Computed values

monoclinic AsBePSi (Cc, #9) by r2SCAN, harmonic → min. optical phonon freq. at Γ (DFT-r2SCAN, neg. if imag.) 147 cm-1, r2SCAN maximum zone-center phonon frequency without the nonanalytic correction 582 cm-1, lowest r2SCAN vibrational frequency among modes that double the unit cell (negative for an imaginary mode) 106 cm-1, frequency of the leading phonon instability in r²SCAN (negative, 0 if no mode is unstable) 0 cm-1, ω_max (r2SCAN) 596 cm-1, r2SCAN phonon frequency averaged over all modes 342 cm-1
Li2Ti2WOF14 (I41/a) by r2SCAN+rVV10, harmonic → min. optical phonon freq. at Γ (DFT-r2SCAN, neg. if imag.) 42 cm-1, r2SCAN maximum zone-center phonon frequency without the nonanalytic correction 1010 cm-1, lowest r2SCAN vibrational frequency among modes that double the unit cell (negative for an imaginary mode) 19 cm-1, frequency of the leading phonon instability in r²SCAN (negative, 0 if no mode is unstable) 0 cm-1, ω_max (r2SCAN) 1029 cm-1, r2SCAN phonon frequency averaged over all modes 329 cm-1